DFT results

ωB97X-D3(BJ) run on gaseous OsOCl3, name: trichlorooxoosmium finished: Os partial atomic charge (Hirshfeld) = 0.53 e, O partial atomic charge (Hirshfeld) = -0.19 e, minimum Hirshfeld charge on a single Cl atom = -0.13 e, most positive stockholder (Hirshfeld) charge of any Cl atom = -0.11 e, unpaired spin population on osmium from Hirshfeld analysis = 0.64, unpaired spin population on oxygen from Hirshfeld analysis = 0.14
r²SCAN+rVV10 run on isolated Ti atom on substrate-free 1H-WSe2 single layer with two side-by-side through-thickness Se divacancies (remark: not checked against measurements; assumes that the spin changes freely; leaving the opening costs more) finished: through-sheet diffusion barrier from where the atom lands = 1.25 eV
r²SCAN+rVV10 run on polar Pca2_1 Hf0.5Zr0.5O2(111) slab between the (0001) faces of two ruthenium electrodes shorted together, 6 cation planes thick, ordered alloy, at -2% biaxial strain, hcp Ru strained to fit the film, abrupt single-domain model, polarization counted from cubic fluorite (remark: not checked against measurements) finished: film-center-to-bulk ratio of out-of-plane polarization = 108 %
ωB97M-V//PBE0-D3(BJ) run on gas-phase reaction ScCl3(AsH3) → ScCl3 + AsH3 (remark: not checked against measurements) finished: DH_298 (bond dissociation enthalpy) = 73.6 kJ/mol, Gibbs free energy of reaction at 298 K and 1 bar = 33 kJ/mol, Gibbs free energy of reaction at 500 K and 1 bar = 4 kJ/mol, Gibbs free energy of reaction at 700 K and 1 bar = -25 kJ/mol
ωB97M-V//ωB97X-D3(BJ) run on gas-phase dissociation Me2O⁺ → CH2OMe⁺ + H, parent molecule: dimethyl ether (remark: not checked against measurements) finished: D(0 K) = 1.25 eV
r²SCAN run on single Al impurity atom in glassy SiOₓ with x = 1.5, q = +1, mean over supercells (remark: the glass is a bond-switching model) finished: net spin moment at the start of migration = 0 μ_B, distance between Al and the closest neighboring atom in the initial configuration for migration = 1.69 Å, initial-state strain energy of the glass matrix for migration = 8.62 eV
LAK on r²SCAN geometries run on amorphous oxide with a metal composition of In:Ga:Zn = 5:1:3, 24 Zn atoms, non-defective cell, melt-quench realization 1 (remark: such values missed their lab check; a learned potential made the glass) finished: absolute zinc-67 quadrupolar coupling C_Q averaged over all zinc atoms = 21.6 MHz, average absolute ⁶⁷Zn NQCC (C_Q) across the 17 sites bonded to 4 O atoms = 21.2 MHz, average absolute ⁶⁷Zn NQCC (C_Q) across the 5 sites bonded to 5 O atoms = 19.4 MHz
rev-vdW-DF2 run on α-cristobalite SiO2(101) with 4.9 single silanols per nm², ordered monolayer of the silanetriol C6H7F9O3Si (O-H* + R-Si(OH)3 → O-Si(OH)2R* + H2O, R = 1H,1H,2H,2H-perfluorohexyl), 2.45 molecules per nm², 1 per cell (remark: not checked against measurements; the silanes aren't cross-linked) finished: energy change per molecule on reaction of the gas with the uncoated surface (negative if energy is released) = -1.17 eV, reaction energy per unit area relative to the uncoated surface and gas-phase molecules (negative = favorable) = -2.9 eV/nm²
RPBE run on single Cu adatom at a square-microfacet (A-type) step on the Ni(111) surface (remark: the same calculation in r2SCAN+rVV10 missed its lab check on barriers) finished: energy barrier for adatom hops across the upper terrace = 0.063 eV, E_d for hopping along the lower side of the step edge = 0.302 eV, descent saddle-point energy for the hop mechanism, relative to the upper-edge adsorption site = 0.428 eV, ESB for a descending hop (descent transition state relative to terrace transition state) = 0.349 eV, activation energy for step descent via the exchange mechanism, starting at the upper edge = 0.624 eV, ESB for descent by exchange (descent transition state relative to terrace transition state) = 0.545 eV
ωB97M-V//ωB97X-D3(BJ) run on gaseous TiH2F, name: fluorodihydridotitanium (remark: an electronic state is unsure) finished: energy change on relaxation and rearrangement of the cation after vertical ionization = -1.78 eV, anion relaxation energy (E_relaxed − E_neutral geometry) = -0.21 eV
optB88-vdW//rev-vdW-DF2 run on the reaction TiH(NH2)F* → TiH(NH2)* + F* on N/Ti-terminated TiN(100) (remark: the same calculation in rev-vdW-DF2 missed its lab check) finished: E_a from the adsorbed reactant = 1.55 eV
r²SCAN ΔSCF run on amorphous InGaZnO4 (cooled at 3 K/ps), Ga atom (neighbours O at 1.90, 1.91, 1.95 and 2.04 Å; H at 1.58 Å; nearest metal Ga at 2.81 Å; 1.58 Å from the defect) at interstitial H (charge -1; as H on metal; nearest metals Ga at 1.6 Å, Zn at 2.0 Å, Zn at 2.4 Å, Ga at 3.1 Å and Zn at 3.1 Å) (remark: not checked against measurements; a learned potential made the glass; usually not the lowest form at this charge; without the cell's charged background, about 0.2 eV higher per unit of positive charge) finished: Ga 2p XPS binding energy shift vs. the mean over Ga atoms in the defect-free film = -0.38 eV